Computed values

r²SCAN predicts that AuScO2 (space group R-3m, #166) has a bulk over shear modulus of 3.39, a longitudinal sound speed of 5.03 km/s, a transverse sound speed of 2.32 km/s, a mean sound speed of 2.61 km/s, a Debye temperature of 324 K and a minimum lattice thermal conductivity of 0.93 W/(m K).
r²SCAN+rVV10 predicts that SrLa2Te3 (space group P-3m1, #164) has a nearest neighbours (La–Te) of 3.19 Å and a nearest neighbours (Sr–Te) of 3.30 Å.
r²SCAN predicts that Ba2CuZn2 (space group C2/m, #12) has a wavelength (dip in reflectance) of 400 nm and a reflectance (dip in reflectance) of 43 %.
r²SCAN gives ZnIn6Sn2 (space group C2/m, #12) an electrons per atom (filled shells, Sn 5s) of 1.6, a band centre from the Fermi level (filled shells, Sn 5s) of -6.68 eV, an electrons per atom (filled shells, Sn 5p) of 2.6 and a band centre from the Fermi level (filled shells, Sn 5p) of -3.22 eV.